Calculated properties

We ran an index that was given by hand on CaLa$_{2}$C in P-3m1 (gap: HSE06) (remark: with an index that was given by hand) and found that its mask's best-focus shift between two pitches is 11.4 nm, its film thickness required to reach an optical density of 3 at 193 nm is 122 nm, its dense-line contrast of the mask is 97.3 %, its film n at 193 nm is 1.10 and its film k at 193 nm is 0.90.
When ZnNi₃B₂ in C2/m (gap: HSE06) is calculated with Meep, on r2SCAN, the mask's best-focus shift between two pitches is 7.0 nm and the dense-line contrast of the mask is 94.8 %.
We ran Meep, on r2SCAN with the gap of HSE06 on pyroxene-type BiGaO$_{3}$ (gap: HSE06) and found that its mask's best-focus shift between two pitches is 11.8 nm and its dense-line contrast of the mask is 99.9 %.
We ran an index that was given by hand on Ho$_{3}$Ni$_{2}$Sn$_{3}$ in Cmcm (gap: HSE06) (remark: with an index that was given by hand) and found that its mask's best-focus shift between two pitches is 8.2 nm, its film thickness required to reach an optical density of 3 at 193 nm is 52 nm, its dense-line contrast of the mask is 94.0 %, its film n at 193 nm is 1.55 and its film k at 193 nm is 2.08.